First-principles data

We ran r2SCAN+rVV10 on cubic rocksalt (B1) Al0.83Sc0.17N with 8.33% indium substitution on the cation sublattice (stress-free, Al36Sc8In4N48 SQS supercell, one configuration) and found that its effective coordination number of aluminum is 5.8, its d_mean(Al), bond length is 2.058 Å, its effective coordination number of scandium is 5.9, its d_mean(Sc), bond length is 2.157 Å, its effective coordination number of indium is 5.9 and its d_mean(In), bond length is 2.196 Å.

When an O atom (bonded to 1 In and 2 Ga; 2.89 Å from the defect) at interstitial H (charge +1; as a hydroxyl; nearest metals Ga at 2.3 Å, Ga at 2.5 Å, In at 3.2 Å, Ga at 3.4 Å and In at 3.5 Å) in amorphous InGaZnO4 (cooled at 270 K/ps) is calculated with DFT-r2SCAN (remark: not checked against measurements; a learned potential made the glass; includes a lasting rearrangement of the glass; without the cell's charged background, about 0.2 eV higher per unit of positive charge; with the core hole its sign may differ), the O 1s binding energy shift in the initial-state approximation, relative to the O mean in the pristine film is 0.56 eV and the defect-induced initial-state shift in the O 1s binding energy of the same atom is -0.05 eV.

When an isolated pair of neutral Cr and Ba atoms (lowest electronic state found, head-on collision, by centre-of-mass energy) is calculated with scalar-relativistic Hartree-Fock (remark: not checked against measurements), the internuclear separation at closest approach for E = 1 eV is 2.693 Å, the internuclear separation at closest approach for E = 3 eV is 2.248 Å, the internuclear separation at closest approach for E = 10 eV is 1.813 Å, the internuclear separation at closest approach for E = 30 eV is 1.462 Å, the internuclear separation at closest approach for E = 100 eV is 1.132 Å and the internuclear separation at closest approach for E = 300 eV is 0.875 Å.

When MoOBr2 adsorbed on Mo(321) is calculated with rev-vdW-DF2 (remark: a pose with a barely broken bond is lower; some starts fell apart, so it may be short-lived), the shortest Mo-Mo bond length at the adsorbate/surface interface is 2.46 Å, the nearest surface Mo distance from adsorbate Br is 2.65 Å, the nearest surface Mo distance from adsorbate O is 2.10 Å, the maximum Mo-Br bond length within the adsorbate is 2.91 Å and the Mo–O bond distance in the adsorbate is 2.09 Å.

When the Cl-terminated Si dangling bond (Si2O≡Si-Cl) near the HfO2/Si(001) interface (0.6 Å inside the Si from interface 2, where its bottom (001) surface meets HfO2) is calculated with HISS (remark: one site in one model; shallow levels aren't counted; a lower structure may be missing), the equilibrium charge state for any Fermi level position in the Si gap is 0.00 e.

When the reaction O-H* + SiH4 → O-SiH3* + H2 on amorphous Al2O3 with 7.2 OH per nm² (1.11 nm² cell, gas at 10 Pa) is calculated with transition-state theory on HSE06-D3(BJ)//r2SCAN+rVV10 (remark: r2SCAN+rVV10 missed its lab check on sticking probabilities; a higher saddle may lie on the way; an unconfirmed saddle; an upper limit; from a constrained structure, not a true saddle; includes a surface proton's move; one patch of a glass that a learned potential made; other bonds change too; the slab has a lower form), the Arrhenius activation energy for reaction from the adsorbed state (250 °C) is 0.79 eV and the log10 k_fwd (k_fwd in s⁻¹, adsorbed reactant) at 250 °C is 4.0.

When the gas-phase electron-impact dissociative ionization SF3Br + e⁻ → Br⁺ + SF3 + 2e⁻ is calculated with B2GP-PLYP-D3(BJ)//ωB97X-D3(BJ) (remark: not checked against measurements), the 0 K thermochemical limit for the reaction is 13.36 eV.

When interstitial hydrogen in amorphous indium gallium zinc oxide (In:Ga:Zn = 2:1:3) (total charge +1, hydroxyl with metal–O distances 2.02 Å (Zn), 2.17 Å (In), 2.18 Å (Zn), H lying 1.82 Å from the nearest other O) is calculated with DFT-r2SCAN (remark: a learned potential made the glass; this method's wavenumbers just missed their lab check), the ω(O-H), harmonic stretch is 3399 cm^-1, the interatomic distance of the O–H bond is 0.981 Å and the net charge on H by Bader partitioning is 0.59 e.